Computed values

r2SCAN gives SrCa3Ni (Pm-3m, no. 221) a shear modulus of 13.8 GPa, a Young's modulus of 34.8 GPa, a Poisson ratio of 0.26, a density of 2.44 g/cm³, a hydrostatic bulk modulus of 24.1 GPa and a universal anisotropy index of 0.05.

r2SCAN gives EuMg2Si2 (I4/mmm, no. 139) an interband ε2 (0.5 eV) of 41, an interband ε2 (0.75 eV) of 24, an interband ε2 (1 eV) of 15, an interband ε2 (1.25 eV) of 9.9, an interband ε2 (1.5 eV) of 10 and an interband ε2 (2 eV) of 15.

r2SCAN+rVV10 predicts that Ba4BiP2 (I-42d) (remark: elastically unstable) has a density of 5.41 g/cm³.

r2SCAN+U gives CsSrFeF6 (Imma, no. 74) a volume of 17.8 Å³ per atom.

r2SCAN gives MgZr6Zn (P4/mmm) a reflectance (450 nm) of 51 %, a reflectance (550 nm) of 57 %, a reflectance (633 nm) of 62 % and a reflectance (650 nm) of 63 %.

r2SCAN+U gives Ca2Fe2O7 (Imma, no. 74) a magnetic moment of 0.00 μB per atom.

r2SCAN gives PrPtSn (Pnma, no. 62) a mean interband ε2 from 800 to 2500 nm of 26.

r2SCAN gives Sr3Au2Si4 (C2/m, no. 12) an electrons per atom (filled shells, Au 5d) of 9.7, a band centre from the Fermi level (filled shells, Au 5d) of -5.31 eV, an electrons per atom (filled shells, Si 3p) of 3.5 and a band centre from the Fermi level (filled shells, Si 3p) of -2.82 eV.

r2SCAN predicts that CaMg3Ag (Cmmm, no. 65) has a reflectance (450 nm) of 77 %, a reflectance (550 nm) of 78 %, a reflectance (633 nm) of 80 % and a reflectance (650 nm) of 80 %.

r2SCAN gives L21 DyAg2In a colour CIELAB (L*) of 80, a colour CIELAB (a*) of -4, a colour CIELAB (b*) of 9 and a colour CIELAB (C*) of 9.

r2SCAN+rVV10 gives Ag5Te2Se2 (C2/m, no. 12) a permittivity at 633 nm (ε1) of 6.4 and a permittivity at 633 nm (ε2) of 8.4.

r2SCAN predicts that Ag2Ga4Al3 (P-1, no. 2) has a width of hyperbolic range of 0.00 eV and a mean interband ε2 from 800 to 2500 nm of 89.